DFT results

compound & symmetry & theory & result \\
\hline
orthorhombic PtAl₁₂(010) slab & Cmmm, orthorhombic & r2SCAN meta-GGA & E_surf 1.1 J m⁻² \\
hexagonal YPtP & P-6m2, hexagonal & r2SCAN meta-GGA & calculated density 9.17 g/cm^3; energy relative to competing phases -71 meV per atom; cohesion energy 5.91 eV atom⁻¹; D(EF) 0.36 per eV per atom \\
hexagonal CsAs₄O₆I(0001) slab & P6/mmm, hexagonal & band alignment in G0W0 (on r2SCAN's bands) & E_vac − E_VBM (G0W0, lowest-energy surface) 7.44 eV; EA (G0W0) 2.96 eV \\
monoclinic Ba₅Nb₂O₉(O₂) & Cm, monoclinic & r2SCANh & calculated Eg (direct) 4.18 eV; calculated density 6.11 g/cm^3 \\
orthorhombic Lu₃Pd & Pnma, orthorhombic & r2SCAN meta-GGA & volume 25 Å3/atom \\
SiC (polytype 4H, dopant Al, dopant concentration 10^20/cm³, growth temp. 2175 °C, anion share 0.7) & - & r2SCAN & log₁₀ of the valence-band hole concentration in cm⁻³ 19.40; log10 of the compensating charge concentration in cm⁻³ 15.5; dopant supersaturation -0.616 eV \\
monoclinic PbMgI₄(010) slab & P2/m, monoclinic & r2SCAN+rVV10 & E_surf 0.2 J m⁻² \\
hexagonal CsPt₂Pb & P6₃/mmc, hexagonal & r2SCAN+rVV10 & magnetic moment 0.0 μB/atom \\